Computed values

Formula & System & Functional & Remark & Result \\
\hline
4H-SiC(0001), with one H on each top Si atom, after adsorbing 8.1 H per nm² & removal of one surface atom as CH4(g), 0.98 nm² supercell & r²SCAN+rVV10 & not checked against measurements; a rebuilt layer, which a real surface needn't reach; an upper bound; on the hexagonally stacked one of this polytype's two terraces & removal energy (at the easiest site found, with any ligands taken from the surface) 3.08 eV \\
a-InGaZnO$_4$ model prepared by cooling at 3 K/ps & Ga atom (bonded to 4 O at 1.79 to 1.98 Å), melt-quench model no. 4, without defects & r²SCAN with semicore states & such values missed their lab check; a learned potential made the glass & quadrupole coupling C_Q of ⁷¹Ga 37.8 MHz \\
a free-standing (010) film of 5 cation layers cut from antipolar orthorhombic (Pbca) HfO2 & indexed on a 10.0 × 5.2 × 5.0 Å cell, bare & one-shot HSE06 on r²SCAN+rVV10 orbitals and geometries & not checked against measurements & surface energy (mean of both faces) 1.77 J/m²; energy relative to the bulk monoclinic (P21/c) phase 611.2 meV per cation; energy of the crystal that it was cut from relative to the bulk monoclinic (P21/c) phase 56.9 meV per cation \\
substitutional Ce on the Al site at the 180° domain wall lying in the (10$\bar{1}$0) plane of wurtzite AlN & zigzag inversion domain boundary (IDB*), charge state q = +1, one defect per 93 Å² of wall, planar wall motion & r²SCAN on r²SCAN+rVV10 geometries & not checked against measurements & barrier for the same area of wall without the defect 3.110 eV \\
dissociation of adsorbed CH$_4$ into adsorbed CH$_3$ and H on the Al/Ni-terminated NiAl(110) surface & - & rev-vdW-DF2 & - & C-H distance in the transition state (breaking bond) 1.61 Å; magnitude of the transition state's imaginary frequency (rigid slab) 1029 cm-1; net Bader charge on the adsorbate in the transition state -0.24 e; zero-point correction to the forward barrier -0.14 eV \\
gas-phase dissociative ionization e⁻ + IrCp(C2Me2)(CO) → Ir(C2Me2)(CO) + Cp⁺ + 2 e⁻ & C2Me2: 2-butyne & PBE0-D3(BJ)//ωB97X-D3(BJ) & not checked against measurements & thermochemical threshold energy at 0 K 11.98 eV \\
NH$_3$/θ-CuAl$_2$(001) (Al-terminated) & - & optB88-vdW//rev-vdW-DF2 & the same calculation in rev-vdW-DF2 missed its lab check & adsorption energy (negative if bound) -0.91 eV \\
gas-phase dissociative ionization e⁻ + S(OMe)2 → S(OMe)⁺ + OCH3 + 2 e⁻ & - & B2GP-PLYP-D3(BJ)//ωB97X-D3(BJ) & not checked against measurements & thermochemical threshold energy at 0 K 11.46 eV \\
adsorbed F atom on N-precovered Rh(111), N precoverage 6.0 × 10¹⁴ cm⁻² & supercell area of 1.01 nm² & optB88-vdW//rev-vdW-DF2 & the same calculation in rev-vdW-DF2 missed its lab check on clean surfaces; the layer has a lower arrangement that the search missed & adsorption energy (negative if bound) -3.51 eV; change in adsorption energy from the clean surface (positive if weaker) 0.24 eV \\
GaP & F incorporated on the P sublattice (F$_{P}$), neutral, off-site F, vacancy–interstitial-like, defect concentration 1×10²⁰ cm⁻³ & r²SCAN + T-matrix and Boltzmann transport & this method missed its lab check & lattice thermal conductivity at 200 K 45.5 W/(m K); lattice thermal conductivity at 400 K 25.7 W/(m K); lattice thermal conductivity at 600 K 18.8 W/(m K) \\
dissociation of SiO* into O* and Si* on Si-terminated C54 TiSi$_2$(111) & - & optB88-vdW//rev-vdW-DF2 & the same calculation in rev-vdW-DF2 missed its lab check & activation barrier from the adsorbed reactant 0.38 eV; energy of the transition state relative to the gas-phase reactant -1.84 eV \\
gaseous Sb(SiH3)3 & name: tris(silyl)antimony & ωB97X-D3(BJ) & - & Hirshfeld charge on the Sb atom 0.00 e; Hirshfeld charge on each silyl ligand 0.00 e \\